amorphous Al2O3 with 7.2 F per nm², surface Al atom (bonded to F and 3 O; 1.6 Å below the adsorbate-free surface's top heavy atom) beside intact adsorbed HBr, coverage 0.90 per nm² by HSE06 ΔSCF on r2SCAN+rVV10 geometries (remark: its lab check passed, but had no case like this; one small patch, and a learned potential made the glass; the surface is metastable, as it has a lower form; a bond of the surface opens) => binding energy offset of the aluminum 2p3/2 photoemission peak from the substrate's own peak -0.16 eV
bare, unpassivated (110) RuAl, surface Al atom (bonded to 6 Ru and 4 Al, and to B of the adsorbate; level with the adsorbate-free surface's top heavy atom) beside intact adsorbed BH3, coverage 1.00 × 10¹⁴ cm⁻² by PBEsol ΔSCF on r2SCAN+rVV10 geometries (remark: its lab check passed, but had no case like this; partly dissociated, with a bond stretched by over 18%) => binding energy offset of the aluminum 2p3/2 photoemission peak from the substrate's own peak 0.31 eV